BaO6PbS2 in P21/m by DFT (LDA) (remark: doubtful: it includes the strain energy of another functional's geometry) → energy of mixing from PbSO3 and BaSO3 in the Pnma structure -1.454 meV/atom